Computed values

Within DFT (r2SCAN), Th₃B₂C₃ (P2/m) is found to have a G-modulus of 82 GPa and an E-modulus of 201 GPa.

LiBaInBi₂ (I4̄m2) was studied in r2SCAN+rVV10, where its G-modulus equals 15 GPa and its E-modulus equals 40 GPa.

Within DFT (r2SCAN), Ti₃C₂H (R3m) is found to have a G-modulus of 131 GPa and an E-modulus of 321 GPa.

Within DFT (r2SCAN), NbGaGe (Fdd2) is found to have a G-modulus of 102 GPa and an E-modulus of 248 GPa.

Within DFT (r2SCAN), Na₂BeCl₄ (Pnma) is found to have a G-modulus of 10 GPa and an E-modulus of 26 GPa.

YHfF7 (P21) was studied in DFT (r2SCAN), where its G-modulus equals 33 GPa and its E-modulus equals 82 GPa.

MnFe3Al (P21/c) was studied in DFT (r2SCAN), where its G-modulus equals 68 GPa and its E-modulus equals 173 GPa.

Within DFT (r2SCAN), LaY₂Pt (Pnma) is found to have a G-modulus of 19.5 GPa and an E-modulus of 52 GPa.

Er₆MnTe₂ (P6̄2m) was studied in DFT (r2SCAN), where its G-modulus equals 34 GPa and its E-modulus equals 85 GPa.

Within DFT (r2SCAN), Mg₂Ti₅C₃ (R3̄m) is found to have a G-modulus of 57 GPa and an E-modulus of 147 GPa.

Within DFT (r2SCAN), Ti₃Si₂ (P4/mbm) is found to have a G-modulus of 112 GPa and an E-modulus of 270 GPa.

ScFeSi₂ (Cmce) was studied in DFT (r2SCAN), where its G-modulus equals 100 GPa and its E-modulus equals 242 GPa.